Calculated properties

gaseous TeOF3 (name: trifluorooxotellurium) was studied in PBE0-D3(BJ)//ωB97X-D3(BJ) (remark: this method's mean absolute error is over its lab check's limit), where its adiabatic electron affinity EA_ad equals 4.57 eV.
gaseous Ni(MeCp) (name: (methylcyclopentadienyl)nickel) was studied in PBE0-D3(BJ)//ωB97X-D3(BJ) (remark: not checked against measurements; a ground state's spin is unsure), where its adiabatic electron affinity EA_ad equals 0.75 eV and its negative-ion vertical detachment energy equals 0.89 eV.